| formula | symmetry | system | theory | remark | result |
|---|---|---|---|---|---|
| Ba3Mg2 (110) surface | No. 123 | 9.1 Å thick film | GGA-PBEsol | - | E_vac − E_F 2.6 eV |
| Ba2HN | No. 164 | - | DD-r2SCANH | - | computed largest eigenvalue gap in the neighborhood of the Fermi level 2.631 eV; computed HOMO-LUMO gap 2.631 eV |
| Ca2AgCu4As3 | C222 | Te substituting for As (4-fold site), 1 in 9 | HSE03 | - | density of states within about 0.4 eV of the Fermi energy 0.241 states/eV per atom |
| N2NbV | No. 187 | B incorporated on the N sublattice (next to 6 V), on 1 of 24 sublattice sites | r2SCAN+D3(BJ)-ATM | - | density of states within about 0.4 eV of the Fermi energy 0.353 states/eV per atom |
| ClCsO2Rb (010) surface | No. 8 | 7.3 Å thick film | GGA-PBEsol | - | computed E_gap 0.0 eV |
| BiSbTa10 | No. 12 | - | HSE | doubtful: it includes the strain energy of another functional's geometry | ΔH_f 0.0 eV per atom |
| CuIn3Pd12 | No. 123 | Sn incorporated on the In sublattice (site 1 of 2), on 1 of 6 sublattice sites | r2SCAN+D3(BJ)-ATM+SOC | - | substitution energy -0.1 eV |
| Fe6CoGe | R-3m | neutral B interstitial, 32-atom cell | GGA-PBEsol | - | density of states within about 0.4 eV of the Fermi energy 0.853 states/eV per atom; DOS spin polarization near E_F -22.02 %; total magnetization of the cell 56.95 μ_B; maximum local spin moment 2.467 μ_B |
| AsISr2 (11-20) surface | No. 166 | 9.1 Å thick film | HISS | - | ionization potential (IP) 4.0 eV |
| Ge2Sc2Te5 | No. 160 | neutral vacant Ge site (site 2 of 2), vs. pure elements, 36 atoms/cell | r2SCAN+rVV10 | - | energy of formation 0.4 eV |
| BiNY2 (100) surface | No. 129 | 4.5 Å thick film | HSE | - | electron affinity (EA) 2.6 eV |
| Cu2RhSe4 | No. 10 | - | HISS | - | density of states within about 0.4 eV of the Fermi energy 0.330 states/eV per atom |
| GaIn6Mg5 (001) surface | No. 71 | 20.2 Å thick film | r²SCAN | - | mean nearest-neighbour (NN) spacing 3.094 angstrom; height difference between the highest and lowest nuclei in the film 18.17 angstrom; min. internuclear distance 3.017 angstrom |
| Ca6Mg2N | Fm-3m | (111) surface, 17.7 Å film | WC | - | E_vac − E_F 3.3 eV |
| AlPt2 | No. 62 | Cd incorporated on the Al sublattice, on 1 of 8 sublattice sites | HSE | - | substitution energy 2.5 eV |
| ZrPd5Ag2 | I4/mmm | (100) surface, 4.0 Å film | HSE | - | computed E_gap 0.0 eV |
| Cu2SnP2 | P-3m1 | - | DFT-LDA | - | density of states within about 0.2 eV of the Fermi energy 0.430 states/eV per atom |
| linzhiite (FeSi2) | - | Sb incorporated on the Fe sublattice, on 1 of 8 sublattice sites | GGA-PBEsol | - | substitution energy 7.0 eV |
| RuNi3Cu2 | P3m1 | (11-20) surface, 5.1 Å film | PET-OMat-S (machine-learned potential) | - | surface energy per unit area 2.2 J/m² |
| Al3Co2Hf3Rh | No. 189 | - | GGA-PBEsol | without LO-TO splitting | highest-frequency Γ mode without LO–TO splitting 362 cm^-1 |
| Ti5Ta5Si6 | Amm2 | neutral Ta vacancy (next to 5 Si, 6 Ta and 4 Ti), 32-atom cell, from the pure elements | GGA-PBEsol | - | energy of formation 3.3 eV |
| Na2O3Ti (001) surface | No. 15 | 7.5 Å thick film | HSE | - | surface energy per unit area 0.9 J/m² |
| Co2Pt | Pnma | (100) surface, 7.7 Å film | HSE03 | doubtful: the cells may be in different spin or electronic states, so their differences needn't come from the stated change | density of states within about 0.2 eV of the Fermi energy 0.376 states/eV per atom; DOS spin polarization near E_F -32.40 %; maximum local spin moment 2.316 μ_B |
| CInMnMo | No. 164 | - | HSE | - | density of states within about 0.4 eV of the Fermi energy 0.329 states/eV per atom; DOS spin polarization near E_F 0.62 %; maximum local spin moment 3.469 μ_B |